DFT results

* MnFeAl [P4/nmm, no. 129]: rMS-RPBEl average DOS within approximately ±0.2 eV of the Fermi level 0.705 states/eV per atom, spin polarization around the Fermi energy 4.21 %, largest atomic spin magnetic moment 2.114 μ_B
* AlCu [I41/amd, no. 141]: DFT-PBEsol average DOS within approximately ±0.2 eV of the Fermi level 0.358 states/eV per atom, mean Fermi velocity ⟨v_F⟩ 8.987 10⁵ m/s, intraband plasma frequency ω_p (isotropic average) 8.065 eV, bare in-plane plasma frequency ω_p,ab 8.348 eV, intraband plasma frequency ω_p (E ∥ c) 7.469 eV, ρ_0λ averaged over transport directions 7.674 10⁻¹⁶ Ω m²
* Pd2Au [C2/c]: DFT-PBEsol average DOS within approximately ±0.2 eV of the Fermi level 1.702 states/eV per atom, intraband plasma frequency ω_p (isotropic average) 4.740 eV, ρ_0λ averaged over transport directions 7.213 10⁻¹⁶ Ω m², total-energy difference E − E_I4/mmm 26.83 meV/atom
* CaPd2Al [Pmmn, no. 59]: DFT-PBEsol (remark: doubtful) average DOS within approximately ±0.2 eV of the Fermi level 0.364 states/eV per atom
* BaO4 [P2/m, no. 10]: rVV10 average DOS within approximately ±0.2 eV of the Fermi level 0.799 states/eV per atom
* V3Mo [P4/mmm, no. 123]: WC average DOS within approximately ±0.2 eV of the Fermi level 1.433 states/eV per atom, mean Fermi velocity ⟨v_F⟩ 3.799 10⁵ m/s
* Mo3S4Se2 [P3m1]: DFT (r2SCAN) average DOS within approximately ±0.2 eV of the Fermi level 0.416 states/eV per atom
* Ti4PdAu [Cmmm]: DFT-PBEsol average DOS within approximately ±0.2 eV of the Fermi level 0.605 states/eV per atom
* Lu2NO [R-3m, no. 166]: DFT-PBEsol average DOS within approximately ±0.2 eV of the Fermi level 0.224 states/eV per atom, mean Fermi velocity ⟨v_F⟩ 8.525 10⁵ m/s, G_Hill 129.3 GPa, Young's modulus E in the Hill approximation 314.0 GPa, c11 358.3 GPa, c12 88.97 GPa
* HfMo2TiN2 [Pm, no. 6]: hybrid DFT (HSE06) average DOS within approximately ±0.2 eV of the Fermi level 0.336 states/eV per atom
* ScZrRuCo [F-43m], on the lattice of ScZrRuIr: MS-B86bl (remark: doubtful: the cells may be in different spin or electronic states, so their differences needn't come from the stated change) average DOS within approximately ±0.2 eV of the Fermi level 0.428 states/eV per atom, mean Fermi velocity ⟨v_F⟩ 4.898 10⁵ m/s
* Zr3S5Te [P3m1, no. 156], ε_[11-20] = +3%, uniaxial: r2SCAN+D3(BJ) average DOS within approximately ±0.2 eV of the Fermi level 0.180 states/eV per atom, strain-induced change in total energy 7.605 meV/atom, uniaxial tensile stress (negative in compression) 3.325 GPa
* YPd6Al [P4/mmm]: AM05 average DOS within approximately ±0.2 eV of the Fermi level 0.719 states/eV per atom
* MoAu3Zn2 [P4/mmm, no. 123], at the lattice parameters of MoRh3Zn2: OFR2 average DOS within approximately ±0.2 eV of the Fermi level 0.412 states/eV per atom
* dicobalt nitride (Co2N) [Pnnm, no. 58]: LDA (VWN) average DOS within approximately ±0.2 eV of the Fermi level 0.882 states/eV per atom
* Si2Al [P4/mmm, no. 123]: SOGGA average DOS within approximately ±0.2 eV of the Fermi level 0.388 states/eV per atom, mean Fermi velocity ⟨v_F⟩ 10.22 10⁵ m/s, intraband plasma frequency ω_p (isotropic average) 11.05 eV, bare in-plane plasma frequency ω_p,ab 11.07 eV, intraband plasma frequency ω_p (E ∥ c) 11.02 eV, ρ_0λ averaged over transport directions 5.503 10⁻¹⁶ Ω m²
* CoNi2Ga3 [P4/mmm]: DFT-PBEsol average DOS within approximately ±0.2 eV of the Fermi level 0.552 states/eV per atom, G_Hill 51.71 GPa, Young's modulus E in the Hill approximation 141.8 GPa, c11 220.1 GPa, c12 161.8 GPa, c13 174.6 GPa
* Pb3GeSi6 [R3m]: DFT (r2SCAN) average DOS within approximately ±0.2 eV of the Fermi level 0.105 states/eV per atom
* CaMgZnAl [F-43m], at 4.5 GPa: LAK average DOS within approximately ±0.2 eV of the Fermi level 0.256 states/eV per atom, mean Fermi velocity ⟨v_F⟩ 10.43 10⁵ m/s
* BeAlB [F-43m]: DFT (LDA) average DOS within approximately ±0.2 eV of the Fermi level 0.029 states/eV per atom
* YCu2Sn [I4/mmm, no. 139], at the lattice parameters of YRh2Sn: DFT (r2SCAN) average DOS within approximately ±0.2 eV of the Fermi level 0.321 states/eV per atom, mean Fermi velocity ⟨v_F⟩ 7.581 10⁵ m/s, intraband plasma frequency ω_p (isotropic average) 5.654 eV, bare in-plane plasma frequency ω_p,ab 5.728 eV, intraband plasma frequency ω_p (E ∥ c) 5.502 eV, ρ_0λ averaged over transport directions 13.10 10⁻¹⁶ Ω m²
* YPdAl5 [P4/mmm]: BLYP average DOS within approximately ±0.2 eV of the Fermi level 0.342 states/eV per atom
* BaY3 [P4/mmm]: DFT (r2SCAN) average DOS within approximately ±0.2 eV of the Fermi level 1.834 states/eV per atom, mean Fermi velocity ⟨v_F⟩ 2.277 10⁵ m/s, intraband plasma frequency ω_p (isotropic average) 3.130 eV, bare in-plane plasma frequency ω_p,ab 3.482 eV, intraband plasma frequency ω_p (E ∥ c) 2.268 eV, ρ_0λ averaged over transport directions 15.41 10⁻¹⁶ Ω m²
* Sn3CGe2 [I-4m2]: hybrid DFT (HSE06) average DOS within approximately ±0.2 eV of the Fermi level 0.048 states/eV per atom, G_Hill 43.04 GPa, Young's modulus E in the Hill approximation 107.7 GPa, c11 132.1 GPa, c12 34.92 GPa, c13 49.61 GPa
* Zr2O [P-3m1]: DFT (LDA) average DOS within approximately ±0.2 eV of the Fermi level 0.333 states/eV per atom, mean Fermi velocity ⟨v_F⟩ 4.647 10⁵ m/s
* Hf2GaC [R3m]: DFT (r2SCAN) average DOS within approximately ±0.2 eV of the Fermi level 0.240 states/eV per atom, mean Fermi velocity ⟨v_F⟩ 6.428 10⁵ m/s
* TaNbNi2 [P4/mmm, no. 123]: hybrid DFT (HSE06) average DOS within approximately ±0.2 eV of the Fermi level 0.688 states/eV per atom
* BaLiMg2 [P4/mmm, no. 123]: hybrid DFT (HSE06) average DOS within approximately ±0.2 eV of the Fermi level 0.932 states/eV per atom, mean Fermi velocity ⟨v_F⟩ 4.015 10⁵ m/s, c11 33.17 GPa, c12 1.02 GPa, c13 10.08 GPa, c33 13.55 GPa
* RuNiGe2 [P4/mmm]: hybrid DFT (HSE06) average DOS within approximately ±0.2 eV of the Fermi level 0.276 states/eV per atom, mean Fermi velocity ⟨v_F⟩ 6.623 10⁵ m/s
* dinickel boride (Ni2B) [I4/mcm, no. 140], under biaxial strain of -1% in the (001) plane: hybrid DFT (HSE06) average DOS within approximately ±0.2 eV of the Fermi level 0.359 states/eV per atom, strain-induced change in total energy 2.625 meV/atom, mean in-plane normal stress in the tension-positive convention -5.284 GPa
* LaScIn2N4 [Cmmm, no. 65]: DFT (r2SCAN) average DOS within approximately ±0.2 eV of the Fermi level 0.055 states/eV per atom
* Ni2Te [Cmcm, no. 63]: DFT (LDA) average DOS within approximately ±0.2 eV of the Fermi level 1.054 states/eV per atom